Task: estimate the DD-PBE0 on HSE06 geometries result for a nearest-neighbor Nb$_{Sn}$–Zn$_{Sn}$ pair in rutile SnO$_{2}$ (charge 0, spin 1/2, about Cs symmetry, nucleus: Sn with 6 O at 2.05 to 2.07 Å, 4.8 Å from the atom with the most spin, mean of 2 alike) (remark: the isotropic part lacks core polarization).
Answer: isotropic ¹¹⁹Sn hyperfine coupling a 12.2 MHz and axial ¹¹⁹Sn hyperfine coupling b (A∥ = a + 2b) -0.82 MHz

Task: estimate the PBEsol on HSE06 geometries result for Fe on Ga's site next to Sn on Ga's site in wurtzite GaN [P63mc] (charge 0, spin 2, about Cs symmetry, nucleus: Sn with 4 N at 2.00 to 2.07 Å, part of the defect, 3.25 Å from the atom with the most spin) (remark: the isotropic part lacks core polarization).
Answer: isotropic ¹¹⁹Sn hyperfine coupling a 65.0 MHz and axial ¹¹⁹Sn hyperfine coupling b (A∥ = a + 2b) -1.00 MHz